{"formula": "BaGa4Se7", "sg": "Pc", "case": "neutral interstitial lithium atom, relative to the pure elements, supercell of 24 atoms", "xc": "PBEsol", "remark": "doubtful", "energy of formation [eV]": -0.7}
{"formula": "SnGeSe4", "sg": "P2/m", "xc": "LDA", "electronic density of states near the Fermi level (within about 0.4 eV) [states/eV per atom]": 0.264}
{"formula": "LaMg2O6Ta", "sg": "R-3", "xc": "PBEsol", "G_H [GPa]": 79.14, "E_VRH [GPa]": 203.4, "single-crystal elastic constant C11 [GPa]": 275.1, "single-crystal elastic constant C12 [GPa]": 113.9, "single-crystal elastic constant C13 [GPa]": 93.48}
{"formula": "WTiNb2O8", "sg": "Pm", "xc": "PBEsol", "average distance from Nb to its 6 nearest neighbors [angstrom]": 2.040}
{"formula": "ordered In0.5Ga0.5Se", "sg": "P-3m1", "case": "2D sheet, 4-layer slab", "xc": "PET-MAD-S 1.6+D3(BJ) (machine-learned potential)", "energy of cleavage [J/m2]": 0.3}
{"formula": "(11-20) AgAs2LaZn surface", "sg": "P3m1", "case": "6.4 Å thin film", "xc": "PET-MAD-S 1.6 (machine-learned potential)", "E_surf [J/m2]": 0.8}
{"formula": "Fe", "case": "slab cut parallel to the (001) plane, roughly 7 Å in thickness, outermost Fe sites occupied by Ti", "xc": "PBEsol", "electronic density of states near the Fermi level (within about 0.2 eV) [states/eV per atom]": 1.198, "spin polarization around the Fermi energy [%]": 17.23, "maximum local spin moment [Bohr magnetons]": 2.768}
{"formula": "(10-10) AgCl2Li surface", "sg": "R-3m", "case": "6.4 Å thin film", "xc": "PBEsol", "electron affinity [eV]": 4.6}